Computed values

[r2SCAN] inverse spinel NiFe2O4 (No. 74), neutral antisite Fe on the Ni sublattice (FeNi), 28-atom simulation cell: net spin moment of the cell = 50 μB, largest spin moment on one atom = 4.075 μB
[PBEsol+DMFT] NbFeS5 (P21/m), sheet, 2 layers: largest lasting moment of a d shell in the paramagnet = 1.174 μB, largest instantaneous moment of a d shell = 1.953 μB, mass enhancement of the quasiparticles = 2.252
[SevenNet-0 (machine-learned potential)] Co3Pt13 (Amm2), neutral Pt vacancy (site 2 of 7), 32-atom cell, Co-rich: formation energy = 1.00 eV
[BLYP] ScAu5(010) surface (No. 12), 8.1 Å thick layer (remark: doubtful: it includes the strain energy of another functional's geometry): surface energy = 0.50 J/m2
[PBEsol] ordered Ga0.5Al1.5BAs3 (No. 156), Si dopant on an As site (SiAs) (site 3 of 6), 1 out of 24 (remark: doubtful): net spin moment of the cell = 0.351 μB, largest spin moment on one atom = 0.060 μB
[PET-OMat-S (machine-learned potential)] Co3NiSe7S (No. 8) (remark: doubtful: it includes the strain energy of another functional's geometry): energy of mixing from Co3NiSe8 and Co3NiS8 in the C2/m structure = 0.081 meV/atom
[PBEsol] Zr2Ti2VN5(110) surface (No. 107), 6.5 Å thick layer: density of states within about 0.2 eV of the Fermi level = 0.450 states/eV per atom
[MACE-MPA-0 (machine-learned potential)] InAu2SnBi (No. 12): shear modulus (Hill average) = 8.97 GPa, Young's modulus (Hill average) = 25.43 GPa, Poisson's ratio (Hill average) = 0.417, longitudinal speed of sound in a polycrystal = 2.436 km/s, transverse speed of sound in a polycrystal = 0.919 km/s, elastic Debye temperature = 104.6 K
[PBEsol] CrNi4(100) surface (No. 87), 8.3 Å thick layer (remark: doubtful): density of states within about 0.2 eV of the Fermi level = 1.412 states/eV per atom
[PET-MAD-S 1.6+D3(BJ) (machine-learned potential)] Cu2HfS3(100) surface (No. 11), 12.1 Å thick layer: surface energy = 0.54 J/m2
[HISS] Pt3Te8(0001) surface (No. 148), 7.2 Å thick layer (remark: doubtful): work function = 5.04 eV
[r2SCAN] Hf3Ti2Se9Te (P3m1), neutral H interstitial, 45-atom cell, from the pure elements (remark: doubtful: it includes the strain energy of another functional's geometry): formation energy = 0.91 eV